| Formula | Symmetry | System | Theory | Remark | Result |
|---|---|---|---|---|---|
| HfSn2Se6 | C2/m | - | rev-vdW-DF2 | - | formation enthalpy -0.6 eV atom⁻¹ |
| ReSn₂S₂Se₄ | P3m1 | - | TASK | - | electronic density of states near the Fermi level (within about 0.2 eV) 0.228 states/eV per atom |
| Y2Ni3MnGe4 | P-4m2 | -1.6% biaxial strain in the (001) plane | MACE-MPA-0 (machine-learned potential) | - | atomic volume 16 A^3/atom |
| C12H12Cl4AuN2 | P-1 | at 1 GPa | HSE06+D3(BJ) | - | electronic density of states near the Fermi level (within about 0.4 eV) 0.083 states/eV per atom |
| güggenite (MgCu₂O₃) | - | -0.5% uniaxial strain along [100] | PBEsol+DMFT | - | maximum PM-phase persistent d-shell moment 0.854 μB; largest instantaneous d-electron local moment 0.937 μB |
| MnN (manganese mononitride) | I4/mmm | - | DFT-r2SCAN | - | net magnetization 0.0 μ_B/atom |
| iron aluminum nitride Fe₃AlN₄ | R3m | -1.2% biaxial strain in the (0001) plane | DFT-PBEsol | - | electronic density of states near the Fermi level (within about 0.2 eV) 0.674 states/eV per atom; largest atomic spin magnetic moment 0.000 μB; strain energy 2.514 meV/atom; mean in-plane stress σ_∥ (positive = tensile) -3.666 GPa |
| Mg₂AsP₇ | P1 | - | DFT-PBEsol | doubtful: the gap is so narrow that the bands may be inverted | hole effective mass m_h* harmonically averaged over directions 0.312 mₑ |
| HfTaZr | P3m1 | - | DFT-PBEsol | - | unit cell dimension a 4.825 angstrom; lattice parameter c 3.001 angstrom; crystal density 12.37 g/cm³; nearest-neighbor distance averaged over all atoms 2.895 angstrom; minimum Ta–neighbor distance d_min 2.842 angstrom |
| Pd₃TeSe₅ | R3 | - | M06-SX | - | electronic density of states near the Fermi level (within about 0.2 eV) 0.251 states/eV per atom |
| CaAg₂PbSSe₃ | P1 | at 1 GPa | DFT-r2SCAN | - | calculated energy gap 0.0 eV |
| indium gallium aluminum phosphide In₅GaAlP₇ | R3m | - | DFT-r2SCAN | - | atomic volume 24 A^3/atom |